| Formula | Space group | Case | Theory | Remark | Specific surface energy [J/m²] |
|---|---|---|---|---|---|
| CuIn₃La₃Pd₂(101̄0) slab | P6̄2m | 6.6 Å thin film | SG4 | doubtful: it includes the strain energy of another functional's geometry | 1.22 |
| AgBaPdSr(110) slab | F4̄3m | 13.5 Å thin film | PET-OMAD-S (machine-learned potential) | - | 0.42 |
| Co2Cu5 | Immm | (100) surface, 3.7 Å film | r2SCAN | - | 2.02 |
| Ni3Cu | C2/m | (010) surface, 6.2 Å film | PBEsol | - | 2.54 |